{"formula": "Ta2Ti2Si3Ge", "sg": "Pmmm, no. 47", "case": "1 + 1 superlattice", "xc": "MS2", "average DOS within approximately ±0.4 eV of the Fermi level [states/eV per atom]": 0.479}
{"formula": "HfZrNb2Se8", "sg": "P2/m", "xc": "rev-vdW-DF2", "average DOS within approximately ±0.4 eV of the Fermi level [states/eV per atom]": 0.460}
{"formula": "PtAgCu2", "sg": "P4/mmm, no. 123", "xc": "PBEsol", "average DOS within approximately ±0.4 eV of the Fermi level [states/eV per atom]": 0.321}
{"formula": "Hf2CN", "sg": "P-6m2, no. 187", "xc": "PBE", "average DOS within approximately ±0.4 eV of the Fermi level [states/eV per atom]": 0.237}
{"formula": "TaWN2", "sg": "P-6m2, no. 187", "xc": "LDA", "average DOS within approximately ±0.4 eV of the Fermi level [states/eV per atom]": 0.397}
{"formula": "NbRu2Al", "sg": "P4/mmm", "xc": "PBE", "remark": "doubtful: the average over energy may be far from the value at the Fermi level itself, and can even change the other way", "average DOS within approximately ±0.4 eV of the Fermi level [states/eV per atom]": 0.334}
{"formula": "Nb6IrAu", "sg": "P-4m2, no. 115", "case": "2 + 2 superlattice", "xc": "vdW-DF-cx", "average DOS within approximately ±0.4 eV of the Fermi level [states/eV per atom]": 0.958}
{"formula": "CuNiInSb", "sg": "Pm", "case": "1 + 1 superlattice", "xc": "PBEsol", "average DOS within approximately ±0.4 eV of the Fermi level [states/eV per atom]": 0.448}
{"formula": "WSiC2", "sg": "P6_3mc, no. 186", "xc": "PBEsol", "average DOS within approximately ±0.4 eV of the Fermi level [states/eV per atom]": 0.390}
{"formula": "CaLa", "sg": "P4/mmm, no. 123", "case": "1 + 1 superlattice", "xc": "SCAN", "average DOS within approximately ±0.4 eV of the Fermi level [states/eV per atom]": 1.619}
{"formula": "LiMg", "sg": "P-6m2", "case": "3 + 3 superlattice", "xc": "LDA (VWN)", "average DOS within approximately ±0.4 eV of the Fermi level [states/eV per atom]": 0.426}
{"formula": "VFe2Al", "sg": "Fm-3m, no. 225", "xc": "LDA", "average DOS within approximately ±0.4 eV of the Fermi level [states/eV per atom]": 0.344}